Within B2GP-PLYP-D3(BJ)//ωB97X-D3(BJ), gaseous Fe(PF3)3 (name: tris(trifluorophosphine)iron) (remark: not checked against measurements; spin-contaminated) is found to have a vertical ionization energy of 8.33 eV, an adiabatic ionization energy of 6.99 eV and a vertical electron affinity of 1.90 eV.
Within B2GP-PLYP-D3(BJ)//ωB97X-D3(BJ), gaseous YMe3 (name: trimethylyttrium) (remark: not checked against measurements) is found to have a vertical ionization energy of 8.38 eV, an adiabatic ionization energy of 7.72 eV, a vertical electron affinity of 0.64 eV, an adiabatic electron affinity of 0.79 eV and an anion vertical detachment energy of 0.84 eV.
Within B2GP-PLYP-D3(BJ)//ωB97X-D3(BJ), gaseous ZnMe2 (name: dimethylzinc) is found to have a vertical ionization energy of 9.39 eV.
gaseous Mo(MeCp)(CO) (name: carbonyl(methylcyclopentadienyl)molybdenum) was studied in B2GP-PLYP-D3(BJ)//ωB97X-D3(BJ) (remark: a ground state's spin is unsure; spin-contaminated), where its vertical ionization energy equals 6.56 eV.